{"compound": "Mo2Pd3", "space_group": "C2/m", "method": "DFT-r2SCAN", "net magnetic moment μ [μB per atom]": 0.00}